Simulation summary

NbMoSe₄ (space group Cm), 2D sheet, 2-layer stack by r2SCAN+D3(BJ) -> cleavage energy 0.5 J/m2
(100) Ta₂NbC₃ surface (space group C2/m), 20.0-Å-thick slab by r2SCAN meta-GGA -> work function 3.6 eV
(101̄0) hexagonal diamond silicon surface (space group P6₃/mmc), d_slab = 13.3 Å, hydrogen termination by HSEsol -> ionization energy 4.9 eV
indium phosphide (space group I4̄m2), substitutional C impurity at the P site, doped at 1 in 16, biaxially strained by -1.5% in the (001) plane by SevenNet-0 (machine-learned potential) -> substitution energy 3.3 eV
CdSb (space group Pbca), Al substituting for Cd, 6.25% Al by r2SCAN meta-GGA -> lattice constant a 6.531 Å, lattice constant b 8.327 Å, lattice constant c 8.670 Å, mean distance from the doped site to its 5 nearest neighbours 2.838 Å, change in volume per atom 0.182 %
(100) ScVGe₂ surface (space group Pmn2₁), 5.6-Å-thick slab by DFT (PBE) -> mean distance to the nearest neighbour 2.571 Å, distance between the film's outermost nuclei 4.185 Å, shortest distance between two atoms 2.474 Å
wolframite-type scandium niobate by DFT (PBEsol) -> volume 11 Å³/atom
InGaN2 (space group Cm), (010) surface, 15.1 Å film by DFT-LDA -> electron affinity 5.1 eV
V₂MnFe (space group P4/mmm) by DFT (PBEsol) -> density of states within about 0.4 eV of the Fermi level 0.899 states/eV per atom, spin polarisation near the Fermi level 29.15 %, largest spin moment on one atom 0.674 μB
Ge₂N₂O (space group Cm) by DFT (PBEsol) -> lattice constant a 5.782 Å, lattice constant b 9.342 Å, lattice constant c 5.126 Å
(0001) nickel(III) oxide surface (space group R3̄c), 4.4-Å-thick slab by DFT (PBE) -> largest spin moment on one atom 1.248 μB
(100) Co₂NiSi₆ surface (space group Immm), 7.6-Å-thick slab by DFT (PBE) -> density of states within about 0.2 eV of the Fermi level 0.543 states/eV per atom